DFT results

r2SCAN gives Ni3ZnInGe in P-6m2 (without spin polarization) a volume of 15 Å³/atom.
r2SCAN gives PdAu3Zn4 in Im-3m a volume of 15 Å³/atom.